Computed values

Crystal & Space group & Case & Functional & Remark & Shortest Mn–Sb bond length, q = -1 [angstrom] & off-center distance of the Mn dopant, charge state -1 [angstrom] \\
\hline
zinc-blende InSb & F-43m & Mn on In's site & HSE & this charge state isn't settled & 2.73 & 0.09 \\